Simulation summary

InZr3N2 (P63/mmc), (0001) surface by PET-MAD, on structures that it relaxed and DFT didn't (remark: on the Zr side of (0001), next to Zr) => dissociation barrier of adsorbed NH<sub>3</sub> (MLIP, on MLIP-relaxed structures) 0.43 eV, MLIP transition-state energy for NH<sub>3</sub> dissociation on MLIP-relaxed structures -0.479 eV, MLIP energy of adjacent coadsorbed NH<sub>3</sub> fragments (MLIP-relaxed structures) -2.94 eV
Ti<sub>3</sub>SnO (Cmcm), (130) face by PET-MAD, on structures that it relaxed and DFT didn't (remark: on (130), next to Ti) => dissociation barrier of adsorbed NH<sub>3</sub> (MLIP, on MLIP-relaxed structures) 0.83 eV, MLIP transition-state energy for NH<sub>3</sub> dissociation on MLIP-relaxed structures -0.298 eV, MLIP energy of adjacent coadsorbed NH<sub>3</sub> fragments (MLIP-relaxed structures) -2.04 eV